compound; symmetry; theory; mean separation ⟨d⟩ between bromine and its 3 closest neighbors [Å]; mean separation ⟨d⟩ between iodine and its 3 closest neighbors [Å]
Br3HgITi2; Cm; r2SCAN; 2.685; 2.772